Simulation summary

monoclinic Cu₅S₃ in C2/m, no. 12; PBEsol; V/N: 15.4 Å^3/atom
orthorhombic Ir₄BiPb₃O₁₄ in Pmma, no. 51; r2SCAN; V/N: 12.4 Å^3/atom